{"compound": "GaN (gallium(III) nitride)", "system": "(P_N + Mn_Ga) complex, trigonal C_3v center, charge q = +2", "method": "r2SCAN", "phosphorus–manganese bond distance in the defect center [angstrom]": 2.139, "total magnetic moment (spin contribution) [μB]": 2}